Task: estimate the r²SCANh result for AsIn2N8PZn4 (Pm) (remark: doubtful: it includes the strain energy of another functional's geometry).
Answer: mixing energy relative to Zn2InPN4 and Zn2InAsN4 in the Pmn21 structure 4.625 meV/atom